DFT results

r2SCAN+D3(BJ) predicts that CuGaCl4 (P2/m) (remark: doubtful) has a conduction-band effective mass of 0.70 m_0.

r2SCAN+rVV10 gives MgSnS2 (P4/nmm) (P = 4 GPa) a conduction-band effective mass of 0.58 m_0.

PBE predicts that monoclinic HfO2 has a conduction-band effective mass of 1.32 m_0.

PBE gives CdZn4S5 (I-4m2) (+3% biaxial strain in the (110) plane, other dimensions held) a conduction-band effective mass of 0.15 m_0.

PBEsol predicts that cubic K2MnF6 (remark: doubtful) has a conduction-band effective mass of 7.89 m_0.

r2SCAN gives CdSnMgO3 (Pmm2) a conduction-band effective mass of 0.40 m_0.

PBE predicts that Sc3GaO6 (R3) (P = 8 GPa) has a conduction-band effective mass of 1.94 m_0.

WC gives Mg4PCl5 (P-62m) a conduction-band effective mass of 0.32 m_0.

PBEsol gives Al2TaNbO8 (Immm) a conduction-band effective mass of 0.85 m_0.

PBEsol+D3(BJ) gives MgO (Fm-3m) a conduction-band effective mass of 0.35 m_0.

PBEsol gives WMoO6 (Cmm2) (initial structure: Cmm2, variant 1) (remark: doubtful) a conduction-band effective mass of 0.39 m_0.

r2SCAN+D3(BJ) gives InSbSe3 (R3m) (+1.5% biaxial strain in the (0001) plane) a conduction-band effective mass of 0.23 m_0.

PBE gives Pb2HfSnO6 (P4/mmm) (at 2.5 GPa) a conduction-band effective mass of 0.30 m_0.

LDA predicts that As2O5 (Fdd2) ((100) plane strained biaxially by +2.4%) has a conduction-band effective mass of 0.46 m_0.

PBE predicts that a two-dimensional structure of BiCl3 has a conduction-band effective mass of 0.81 m_0.

PBEsol gives Li2NbBiO6 (R-3) (+1.5% [0001] uniaxial strain, lateral dimensions fixed) a conduction-band effective mass of 0.73 m_0.

LDA predicts that Al8Se5S3 (Cm) (remark: doubtful) has a conduction-band effective mass of 0.48 m_0.

optB88-vdW predicts that GaAlP2 (P3m1) (-0.75% uniaxial strain parallel to [11-20]) has a conduction-band effective mass of 0.36 m_0.

LDA predicts that TiSiO4 (P-6m2) (+3% uniaxial strain parallel to [1-100]) (remark: doubtful) has a conduction-band effective mass of 6.78 m_0.

PBEsol gives InGaAl2N4 (P-42m) a conduction-band effective mass of 0.21 m_0.

r2SCAN+D3(BJ) gives La2GeBr2 (R-3m) (fixed La2GeI2 cell) a conduction-band effective mass of 0.53 m_0.

PBE+D3(BJ) gives TiPtS4 (P2/m) (remark: doubtful: the gap is so narrow that the bands may be inverted) a conduction-band effective mass of 0.41 m_0.

r2SCAN gives Ge2CO6 (C222) (fixed Si2CO6 cell) a conduction-band effective mass of 0.52 m_0.

PBEsol gives GaCdInO4 (R3m) (P = 7.5 GPa) a conduction-band effective mass of 0.17 m_0.

PBE predicts that NaOH (Pbcm) (-0.75% biaxial strain in the (010) plane) has a conduction-band effective mass of 0.44 m_0.

revTPSS gives PbMgSeTe (P3m1) a conduction-band effective mass of 0.43 m_0.

r2SCAN gives CaMgS2 (P4/mmm) a conduction-band effective mass of 0.35 m_0.

PBEsol gives Sn2SiGeO8 (Pmmm) a conduction-band effective mass of 0.22 m_0.

LDA gives beta-SiBr4 a conduction-band effective mass of 0.55 m_0.

PBEsol gives Ge3HfO8 (Immm) (+0.75% uniaxial strain along [010]) a conduction-band effective mass of 0.26 m_0.

PBE predicts that SrAl2TiO6 (I-42m) has a conduction-band effective mass of 1.34 m_0.

PBE predicts that ScAl3O6 (R3) has a conduction-band effective mass of 2.61 m_0.